Crystal & Symmetry & Theory & Result \\
\hline
CrTi$_4$C$_5$ & No. 166 & r2SCAN meta-GGA & V$_{zz}$ at the Cr nucleus -0.97 ×10²¹ V/m²; asymmetry parameter of the electric field gradient at Cr 0.00; magnitude of e²qQ/h at the Cr site 3.53 MHz; highest NQR transition frequency for Cr 1.77 MHz \\
Pt$_3$Mg & No. 139 & r2SCAN meta-GGA & V$_{zz}$ at the Mg nucleus -0.12 ×10²¹ V/m²; asymmetry parameter of the electric field gradient at Mg 0.00; magnitude of e²qQ/h at the Mg site 0.591 MHz; highest NQR transition frequency for Mg 0.177 MHz \\
RbGe$_3$TaO$_9$ & No. 188 & r2SCAN meta-GGA & V$_{zz}$ at the Rb nucleus 4.51 ×10²¹ V/m²; asymmetry parameter of the electric field gradient at Rb 0.00; magnitude of e²qQ/h at the Rb site 14.6 MHz; highest NQR transition frequency for Rb 7.28 MHz; V$_{zz}$ at the Ge nucleus 5.15 ×10²¹ V/m²; asymmetry parameter of the electric field gradient at Ge 0.36 \\
tetragonal LiSrMgAu$_2$ intermetallic & I$\bar{4}$m2, #119 & r2SCAN meta-GGA & V$_{zz}$ at the Li nucleus 0.01 ×10²¹ V/m²; V$_{zz}$ at the Sr nucleus 3.19 ×10²¹ V/m²; asymmetry parameter of the electric field gradient at Sr 0.00; magnitude of e²qQ/h at the Sr site 23.5 MHz; highest NQR transition frequency for Sr 3.92 MHz; V$_{zz}$ at the Mg nucleus -0.19 ×10²¹ V/m² \\
MnAcFrSe$_3$ & No. 63 & r2SCAN+rVV10 & V$_{zz}$ at the Ac nucleus 17.6 ×10²¹ V/m²; asymmetry parameter of the electric field gradient at Ac 0.04 \\
LaP$_5$O$_{14}$ & No. 14 & r2SCAN meta-GGA & V$_{zz}$ at the La nucleus 9.76 ×10²¹ V/m²; asymmetry parameter of the electric field gradient at La 0.86; magnitude of e²qQ/h at the La site 48.6 MHz; highest NQR transition frequency for La 9.60 MHz \\
KHC$_2$O$_4$ & No. 14 & r2SCAN+rVV10 & V$_{zz}$ at the K nucleus 1.58 ×10²¹ V/m²; asymmetry parameter of the electric field gradient at K 0.84; magnitude of e²qQ/h at the K site 2.30 MHz; highest NQR transition frequency for K 1.28 MHz; V$_{zz}$ at the H nucleus 1.41 ×10²¹ V/m²; asymmetry parameter of the electric field gradient at H 0.21 \\
BeKH$_3$ & No. 14 & r2SCAN meta-GGA & V$_{zz}$ at the K nucleus -1.03 ×10²¹ V/m²; asymmetry parameter of the electric field gradient at K 0.50; magnitude of e²qQ/h at the K site 1.50 MHz; highest NQR transition frequency for K 0.780 MHz; V$_{zz}$ at the Be nucleus 0.67 ×10²¹ V/m²; asymmetry parameter of the electric field gradient at Be 0.49 \\
AlRh$_3$Hf$_2$ & No. 164 & r2SCAN meta-GGA & V$_{zz}$ at the Al nucleus -0.58 ×10²¹ V/m²; asymmetry parameter of the electric field gradient at Al 0.00; magnitude of e²qQ/h at the Al site 2.04 MHz; highest NQR transition frequency for Al 0.612 MHz \\
HfNaCsS$_3$ & No. 63 & r2SCAN+rVV10 & V$_{zz}$ at the Cs nucleus 9.80 ×10²¹ V/m²; asymmetry parameter of the electric field gradient at Cs 0.21; magnitude of e²qQ/h at the Cs site 0.813 MHz; highest NQR transition frequency for Cs 0.173 MHz; V$_{zz}$ at the Na nucleus -0.21 ×10²¹ V/m²; asymmetry parameter of the electric field gradient at Na 0.95 \\
Pt$_5$Mg$_2$Si & No. 55 & r2SCAN meta-GGA & V$_{zz}$ at the Mg nucleus 0.65 ×10²¹ V/m²; asymmetry parameter of the electric field gradient at Mg 0.39; magnitude of e²qQ/h at the Mg site 3.13 MHz; highest NQR transition frequency for Mg 0.912 MHz; V$_{zz}$ at the Si nucleus 2.98 ×10²¹ V/m²; asymmetry parameter of the electric field gradient at Si 0.06 \\
In$_2$AgNaS$_4$ & No. 82 & r2SCAN+rVV10 & V$_{zz}$ at the Na nucleus 0.60 ×10²¹ V/m²; asymmetry parameter of the electric field gradient at Na 0.00; magnitude of e²qQ/h at the Na site 1.51 MHz; highest NQR transition frequency for Na 0.754 MHz; V$_{zz}$ at the Ag nucleus 5.38 ×10²¹ V/m²; asymmetry parameter of the electric field gradient at Ag 0.00 \\
Ti$_4$Mn$_3$LaO$_{12}$ & No. 204 & r2SCAN+U & V$_{zz}$ at the La nucleus 0.00 ×10²¹ V/m²; V$_{zz}$ at the Mn nucleus 12.8 ×10²¹ V/m²; asymmetry parameter of the electric field gradient at Mn 0.12; magnitude of e²qQ/h at the Mn site 102 MHz; highest NQR transition frequency for Mn 30.6 MHz; V$_{zz}$ at the Ti nucleus -1.89 ×10²¹ V/m² \\
ordered Ba$_{0.5}$Sr$_{1.5}$Mg & No. 123 & r2SCAN meta-GGA & V$_{zz}$ at the Ba nucleus -5.20 ×10²¹ V/m²; asymmetry parameter of the electric field gradient at Ba 0.00; magnitude of e²qQ/h at the Ba site 29.7 MHz; highest NQR transition frequency for Ba 14.8 MHz; V$_{zz}$ at the Mg nucleus 0.22 ×10²¹ V/m²; asymmetry parameter of the electric field gradient at Mg 0.00 \\
AuTi$_2$ZrC & No. 123 & r2SCAN meta-GGA & V$_{zz}$ at the Zr nucleus -18.1 ×10²¹ V/m²; asymmetry parameter of the electric field gradient at Zr 0.00; magnitude of e²qQ/h at the Zr site 76.9 MHz; highest NQR transition frequency for Zr 23.1 MHz; V$_{zz}$ at the Ti nucleus -12.8 ×10²¹ V/m²; asymmetry parameter of the electric field gradient at Ti 0.03 \\
Sc3ZrN4 & Cmmm & r2SCAN meta-GGA & V$_{zz}$ at the Zr nucleus -0.97 ×10²¹ V/m²; asymmetry parameter of the electric field gradient at Zr 0.32; magnitude of e²qQ/h at the Zr site 4.12 MHz; highest NQR transition frequency for Zr 1.21 MHz \\